Task: estimate the r²SCAN on r²SCAN+rVV10 geometries result for a Pca2_1 Hf<sub>0.5</sub>Zr<sub>0.5</sub>O<sub>2</sub> (111) slab in vacuum (5 cation layers) (polar axis c, Hf and Zr in alternate planes, with 1 × (O added as a peroxide) on each face per 45 Å² cell) (remark: not checked against measurements; includes the effect of the field from its faces' net charge).
Answer: excess energy per surface area (mean of both faces, relative to the crystal and free O2 at 0 K) 1.477 J/m², energy relative to the bulk monoclinic (P21/c) phase and free O2 at 0 K 473.1 meV per cation and energy change from the bare film (per O added as a peroxide, taking up O2, negative if favorable) 0.180 eV